GaS in R-3m, +2.25% shear strain between [11-20] and [0001] | LDA | energy relative to the unstrained structure 0.408 meV atom⁻¹ | shear stress 0.268 GPa
fluorite-type NiSi2, +3.6% equibiaxial strain in (111), other strain components zero | GFN1-xTB (tight binding) | energy relative to the unstrained structure 23.36 meV atom⁻¹ | mean in-plane stress (negative in compression) 6.228 GPa